r²SCAN+rVV10 gives Ir_{Ru} (next to 1 Ag, 7 Al, 2 Co and 4 Ru) in monoclinic Ag1 Al5 Co1 Ru3 (No. 8) (1 out of 9) (remark: doubtful: it includes the strain energy of another functional's geometry) a substitution energy of -0.32 eV.
SevenNet-l3i5 (machine-learned potential) predicts that Fe substituting for Co in CoPd2Al3 (P4/mmm) (1 in 4) has a substitution energy of 0.29 eV.
MACE-MPA-0 (machine-learned potential) predicts that Mg_{Ag} in orthorhombic Ag1 Au5 (No. 65) (1 out of 6) has a substitution energy of -1.47 eV.
PBEsol predicts that Al_{Rh} in tetragonal Mn1 Rh2 S4 (No. 141) (1 out of 8) has a substitution energy of -1.61 eV.
PBEsol predicts that Br_{Se} (next to 1 Ta and 2 W) in a sheet of S2 Se2 Ta1 W1 (1 out of 12) has a substitution energy of -0.19 eV.
r²SCAN+rVV10 gives Au_{Ag} in tetragonal Ag1 Cd1 Cu1 Ge1 Se4 (No. 82) (1 out of 4) a substitution energy of 0.58 eV.
LDA gives Be substituting for B (5-fold site) in MgB4 (Pnma) (1 in 32) (remark: doubtful) a substitution energy of 1.64 eV.
PET-OMAD-S (machine-learned potential) gives Zr_{Ta} in triclinic C3 Cr2 Ta2 (No. 2) (1 out of 10) a substitution energy of -0.63 eV.
r2SCAN predicts that Si_{Ge} (site 1 of 2) in monoclinic Ge3 Hf3 N8 (No. 5) (1 out of 6) has a substitution energy of -1.94 eV.
LDA gives S_{O} in delafossite YCuO2 (No. 166) (1 out of 26) (remark: doubtful: it includes the strain energy of another functional's geometry) a substitution energy of 3.30 eV.
PBEsol gives Si substituting for Sb (3-fold site) in KV3Sb5 (P6/mmm) (1 in 15) a substitution energy of 0.34 eV.
r2SCAN predicts that W_{Ti} in B11 TiAg (1 out of 16) has a substitution energy of 1.28 eV.
r2SCAN predicts that S substituting for Te (site 1 of 2) in Y8BTe4Se3 (R-3m) (1 in 8) has a substitution energy of -0.12 eV.
MACE-MPA-0 (machine-learned potential) gives Ni_{Pt} (11-fold site) in hexagonal Ge3 La1 Pt6 Si1 (No. 187) (1 out of 18) a substitution energy of 0.32 eV.
HSE06 predicts that Cd_{In} (next to 2 As and 2 P) in triclinic As3 Ga4 In2 P3 (No. 1) (1 out of 4) (remark: doubtful: it includes the strain energy of another functional's geometry) has a substitution energy of 1.01 eV.
SevenNet-l3i5 (machine-learned potential) gives Co_{Zn} (6-fold site) in cubic N1 Ti3 Zn3 (No. 227) (1 out of 12) a substitution energy of 0.11 eV.
r2SCAN predicts that Li_{Cu} (6-fold site) in rhombohedral Cu1 Fe1 Sb1 (No. 166) (1 out of 8) (remark: doubtful: it includes the strain energy of another functional's geometry) has a substitution energy of -0.52 eV.
PBEsol+D3 gives Pb_{Ge} in trigonal Ge1 In1 O3 (No. 162) (1 out of 6) (remark: doubtful: it includes the strain energy of another functional's geometry) a substitution energy of 2.10 eV.
r²SCAN+rVV10 predicts that S_{C} (site 1 of 2) in graphite (C) (No. 194) (1 out of 48) (remark: doubtful: the cell's symmetry or starting geometry may have kept it from a lower structure) has a substitution energy of 5.40 eV.
PBEsol predicts that W_{Ti} in cubic Co1 Ga1 Ni1 Ti1 (No. 216) (1 out of 8) has a substitution energy of 1.86 eV.
r²SCAN+SOC gives Zn_{Au} (site 1 of 3) in rhombohedral Au4 Ca3 (No. 148) (1 out of 16) (remark: doubtful: it includes the strain energy of another functional's geometry) a substitution energy of 1.06 eV.
HSE06 gives Cl_{S} in monoclinic S2 Sb1 Sc4 (No. 11) (1 out of 8) (remark: doubtful: it includes the strain energy of another functional's geometry) a substitution energy of 1.93 eV.
PBEsol+D3 predicts that N_{O} (site 1 of 6) in triclinic Cd1 Hg2 O6 Se1 (No. 2) (1 out of 24) (remark: doubtful: it includes the strain energy of another functional's geometry) has a substitution energy of 4.02 eV.
r2SCAN predicts that Mo_{Ga} in α-AgGaO2 (No. 166) (1 out of 7) has a substitution energy of 1.26 eV.